vdW-DF2 run on Ba2Sr2Cu (P4/mmm) finished: electronic density of states near the Fermi level (within about 0.4 eV) = 1.114 states/eV per atom
SG4 run on Ni2Al9 (P21/c), neutral Ni-site vacancy, 44-atom cell finished: electronic density of states near the Fermi level (within about 0.4 eV) = 0.339 states/eV per atom
PBEsol run on Ta3Sn (Pm-3n), Cd-on-Sn substitution, 1 in 8 finished: electronic density of states near the Fermi level (within about 0.4 eV) = 1.044 states/eV per atom
PBEsol run on MgZrRhZn (F-43m) finished: electronic density of states near the Fermi level (within about 0.4 eV) = 0.647 states/eV per atom